Simulation summary

MgZn2-type Os2Sc; PBE0; spin moment at the Os site: 0.40 μB
OsO2 (space group P42/mnm); r2SCAN+D4; spin moment at the Os site: 0.00 μB
CsOs2O6 (space group Fd-3m); LDA; spin moment at the Os site: 0.00 μB
RbOs2O6 (space group Fd-3m); RPBE; spin moment at the Os site: 0.00 μB